DFT results

tetragonal Ta$_{3}$Au (P4/mmm)
functional: r2SCAN
density of states within about 0.2 eV of the Fermi energy: 0.864 states/eV per atom
average band velocity magnitude at E$_{F}$: 3.769 10⁵ m/s